DFT results

Ho₅Pt₃ [P6₃/mcm, #193] by r2SCAN → nearest neighbours (Ho–Pt) 2.89 Å
La₂Co₂Te [P6₃/mmc, #194] by r2SCAN → plasma frequency 2.05 eV, rms Fermi velocity 3.22 ×10⁵ m/s, resistivity times mean free path 41.2 ×10⁻¹⁶ Ω m², lowest plasma frequency 1.28 eV, highest plasma frequency 2.35 eV, resistivity times mean free path along best axis 32.6 ×10⁻¹⁶ Ω m²
TlMgMnCl₆ [P3̄, #147] by r²SCAN+U+rVV10 → field gradient Vzz (Mg) 0.42 ×10²¹ V/m², field gradient's asymmetry (Mg) 0.00, quadrupole coupling size (Mg) 2.03 MHz, highest NQR line (Mg) 0.610 MHz, field gradient Vzz (Mn) 1.66 ×10²¹ V/m², field gradient's asymmetry (Mn) 0.00
Rb2PaSnSe4 [P2/m] by r²SCAN+rVV10 → field gradient Vzz (Sn) 2.11 ×10²¹ V/m², field gradient's asymmetry (Sn) 0.06
TiMn₂Ga₄ [I4/mmm, #139] by r2SCAN → net moment 0.7 μB/atom
PdSi₃As₂ [P1, #1] by r2SCAN → states at the Fermi level 0.016 per eV per atom
Na₂ZrSb₂Se₆ [C2/m, #12] by r²SCAN+rVV10 → field gradient Vzz (Na) 0.183 ×10²¹ V/m², field gradient's asymmetry (Na) 0.40, quadrupole coupling size (Na) 0.460 MHz, highest NQR line (Na) 0.236 MHz, field gradient Vzz (Zr) -3.22 ×10²¹ V/m², field gradient's asymmetry (Zr) 0.17
CaMnF₆ [R3̄, #148] by r²SCAN+U → shear modulus 17.7 GPa, Young's modulus 38.4 GPa, Poisson ratio 0.09, density 3.13 g/cm³, hydrostatic bulk modulus 12.6 GPa, universal anisotropy index 7.2; vs experimental value: density 3.07 g/cm³ (LiSbF6 type, powder, X-ray density)
C₃₁H₃₂BrN₃O₃ [P1, #1] by r²SCAN+rVV10 → field gradient Vzz (Br) 73.1 ×10²¹ V/m², field gradient's asymmetry (Br) 0.12, quadrupole coupling size (Br) 545 MHz, highest NQR line (Br) 273 MHz
TlY₂AgS₄ [Cmcm, #63] by r2SCAN → volume 24 Å³/atom
Cs₂PdI₂Cl₄ [I4/mmm, #139] by r²SCAN+rVV10 → electron mass (in the ab plane) 2.5 m_e, electron mass (along c) 0.074 m_e
AuRhS2 [P2/c] by r2SCAN → volume 19 Å³/atom
Rb₃AgMg₂Cl₉ [P3̄m1, #164] by r²SCAN+rVV10 → volume 25 Å³/atom
LaCu₃Co₄O₁₂ [Im3̄, #204] by r²SCAN+U → mean Bader charge (La) 2.15 e, mean Bader charge (Cu) 1.32 e, mean Bader charge (Co) 1.57 e, mean Bader charge (O) -1.03 e
Tl2SrO4 [Pnma] by r2SCAN → distance to the next valence band 0.07 eV
LaCo₄Si₄ [I4/m, #87] by r2SCAN → energy of formation -0.5 eV/atom
LiTi₂(AsO₄)₃ [R3̄c, #167] by r²SCAN shifted to the HSE06 gap → refractive index at long wavelengths 1.86, electronic permittivity 3.45, refractive index at 589 nm 1.90, birefringence at long wavelengths 0.010, birefringence at 589 nm 0.014, Abbe number 26
Na3CuCl6 [R-3m] by r²SCAN+rVV10 → energy above hull 82 meV/atom, cohesive energy 3.01 eV/atom, density 2.32 g/cm³
NdGeBO₅ [P2₁/c, #14] by r2SCAN → energy of formation -2.8 eV/atom
Sr2NiCuAl4 [Amm2] by r2SCAN → mean Bader basin volume (Sr) 20.6 Å³, mean Bader basin volume (Ni) 28.7 Å³, mean Bader basin volume (Cu) 27.1 Å³, mean Bader basin volume (Al) 18.3 Å³
Mg₆Pt₂Au [P3̄m1, #164] by r2SCAN → energy of formation -0.6 eV/atom
La₅AuZn₄ [P4/mmm, #123] by r2SCAN → net moment 0.0 μB/atom
CuZn₂Ta₂O₈ [C2/c, #15] by r²SCAN+U → energy of formation -2.4 eV/atom
TiRuSi [Ima2, #46] by r2SCAN → reflectance (450 nm) 56 %, reflectance (550 nm) 56 %, reflectance (633 nm) 56 %, reflectance (650 nm) 56 %